We ran r2SCAN+rVV10 on H/NiAl(110) with 1.1 H atoms nm⁻² adsorbed on the originally clean surface (in-plane supercell area: 0.92 nm2) (remark: from a provisional projection) and found that its mean ICOHP of the intact back bonds to Ni before the modification (surface Al bonded to 1 H of the added atoms) is -1.42 eV and its mean ICOHP of the intact back bonds to Ni after the modification (surface Al bonded to 1 H of the added atoms) is -1.33 eV.

When S-adsorbed Ni(100) (θ = 8.3 S/nm², initially adsorbate-free surface) (in-plane supercell area: 0.96 nm2) is calculated with r2SCAN+rVV10 (remark: from a provisional projection), the mean ICOHP of the intact back bonds to Ni before the modification (surface Ni bonded to 2 S of the added atoms) is -1.15 eV and the mean ICOHP of the intact back bonds to Ni after the modification (surface Ni bonded to 2 S of the added atoms) is -0.93 eV.